Task: estimate the r²SCAN+rVV10 result for GdYI6 (C2).
Answer: Gd magnetic moment 7.01 μB

Task: estimate the r²SCAN result for Mn3Ni4Ge4 (Immm, #71).
Answer: Ni magnetic moment 0.11 μB

Task: estimate the r²SCAN+rVV10 result for USn2Se4 (Pbam).
Answer: U magnetic moment 2.00 μB

Q: What does r²SCAN+U+rVV10 give for CsBiMnCl6 (P312, #149)?
A: The Mn magnetic moment is 4.50 μB.

Q: What does r²SCAN give for Fr2AgCmF6 (Fm-3m)?
A: The μ_Cm is 6.34 μB.

Task: estimate the r²SCAN result for CoIr (P-6m2, #187).
Answer: Co magnetic moment 2.16 μB and Ir magnetic moment 0.58 μB

Task: estimate the r²SCAN result for CoPd9Cu2 (P4/mmm, #123).
Answer: Co magnetic moment 2.36 μB

Task: estimate the r²SCAN result for MnCoPt6 (C2/m, #12).
Answer: Mn magnetic moment 4.04 μB and Co magnetic moment 2.31 μB

Q: What does r²SCAN+rVV10 give for Rb2AcNpSe4 (P2/m, #10)?
A: The Np magnetic moment is 3.76 μB.

Q: What does r²SCAN give for Fe3Rh2Ir3 (Pmmm, #47)?
A: The Rh magnetic moment is 0.06 μB.

Q: What does r²SCAN+U give for Cs2Pu2Cl7 (Cmmm, #65)?
A: The Pu magnetic moment is 5.18 μB.

Task: estimate the r²SCAN result for Ni3Ir (Pm-3m).
Answer: Ni magnetic moment 0.92 μB and Ir magnetic moment 0.69 μB

Q: What does r²SCAN give for Fe6Ga2Al (C2/m, #12)?
A: The Ga magnetic moment is -0.10 μB and the Al magnetic moment is -0.12 μB.

Task: estimate the r²SCAN result for La5Ni2Zn (I4/mcm, #140).
Answer: Ni magnetic moment 0.08 μB

Q: What does r²SCAN+U+rVV10 give for MnIBr2 (Cm)?
A: The Mn magnetic moment is 4.20 μB and the I magnetic moment is -0.26 μB.

Q: What does r²SCAN give for Ce4US10 (I4/m, #87)?
A: The U magnetic moment is 1.77 μB.